{"formula": "rhombohedral Ga₄P₂AsSb", "sg": "R3m", "xc": "PBE", "bulk elastic modulus [GPa]": 61}
{"formula": "cubic Cd₃Sb₂", "sg": "Pn3̄m", "xc": "PBEsol", "cell length a [Å]": 6.705, "crystallographic density Dx [g cm⁻³]": 6.399, "mean nearest-neighbour distance [Å]": 2.903, "expt.": "Cd3Sb2 (monoclinic): density 7.07 g/cm³"}
{"formula": "ZnSc₂O₄ spinel", "xc": "MACE-MPA-0 (machine-learned potential)", "lowest zone-center optical phonon frequency (negative if imaginary) [cm-1]": 109.2}
{"formula": "orthorhombic Pb₂SbNbO₆", "sg": "Amm2", "xc": "PBEsol", "electron effective mass [mₑ]": 0.58}
{"formula": "CaH₄ZnO₄", "case": "nanosheet, -0.5% biaxial strain in its plane", "xc": "WC", "E_vac − E_VBM [eV]": 4.4}
{"formula": "orthorhombic NaIO₂Cl₂", "sg": "Cmcm", "xc": "LAK", "remark": "doubtful", "electron effective mass [mₑ]": 0.97}
{"formula": "Zn6WO8", "sg": "Fm-3m", "xc": "PBE+U", "remark": "doubtful", "aggregate compressional wave velocity VP [km s⁻¹]": 5.005, "vt (polycrystal) [km s⁻¹]": 2.484, "ΘD (elastic) [K]": 368.7}
{"formula": "orthorhombic MnFe₂Ni₉", "sg": "Cmmm", "case": "+0.8% biaxial strain in the (001) plane", "xc": "PBEsol", "calculated Eg [eV]": 0.0}
{"formula": "cubic Zr₃NbN₄", "sg": "Pm3̄m", "xc": "PBEsol", "density of states N(E) averaged over approximately EF ± 0.2 eV [states/eV per atom]": 0.388}
{"formula": "orthorhombic HfTi₂TaO₈", "sg": "Cmmm", "xc": "LDA", "remark": "doubtful", "density of states N(E) averaged over approximately EF ± 0.4 eV [states/eV per atom]": 0.381}
{"formula": "Mn2NiAuBi2", "sg": "R3m", "xc": "revPBE", "magnetization M [μB per atom]": 1.5}
{"formula": "hexagonal Mg₂PBr", "sg": "P6̄m2", "xc": "GLLB-SC", "calculated minimum direct band gap [eV]": 2.888}